{"formula": "Ca1 I8 Pb3", "sg": "P3̄m1", "xc": "GLLB-SC", "calculated band gap [eV]": 4.29}
{"formula": "Li1 Na1 O6 Ta2", "sg": "R3", "xc": "DFT (PBEsol)", "calculated band gap [eV]": 3.32}